Simulation summary

Cl substituting for Si at the Σ3 (112)[1-10] symmetric tilt grain boundary in fluorite CoSi2, 0.96 solute atoms per nm² / r²SCAN (remark: not checked against measurements) / minimum E_seg with respect to an equivalent bulk CoSi2 site (negative if bound) -1.17 eV